r2SCAN gives LiBa2AgO4 [P4/mmm, tetragonal] a quadrupole coupling size (O) of 9.11 MHz and a highest NQR line (O) of 2.68 MHz.

r2SCAN predicts that SrPtGe2 [R-3m] has a mean Bader charge (Sr) of 1.38 e, a mean Bader charge (Pt) of -1.15 e and a mean Bader charge (Ge) of -0.12 e.